Simulation summary

Calculations on Cl(S) (site 1 of 4) in ordered W0.5Mo0.5S2 in P-3m1, No. 164 (12.5% Cl) with GFN1-xTB (tight binding) yield a computed energy gap between occupied and unoccupied states of 0.000 eV.
Calculations on SnSi6Ge7 in Cm, No. 8 with DFT-PBEsol yield a computed energy gap between occupied and unoccupied states of 0.000 eV.